First-principles data

Ta-Ni-Ga compound TaNi6Ga [P-6m2, hexagonal]
functional: r2SCAN
(ρλ)_max (worst transport axis): 37.0 ×10⁻¹⁶ Ω m²

Sc-Pd-Ag compound Sc2Pd3Ag3 [P63/mmc, hexagonal]
functional: r2SCAN
(ρλ)_max (worst transport axis): 27.7 ×10⁻¹⁶ Ω m²